{"compound": "palladium monogermanide (PdGe)", "space_group": "R-3m", "method": "hybrid DFT (HSE06)", "theoretical electronic band gap [eV]": 0.00}
{"compound": "mercury telluride (HgTe)", "space_group": "F-43m", "system": "at 2 GPa", "method": "r2SCANh", "theoretical electronic band gap [eV]": 0.20, "observed": "HgTe (zincblende, F-43m) at ambient pressure: band gap = 0.0 eV (298 K, zero-gap, direct)"}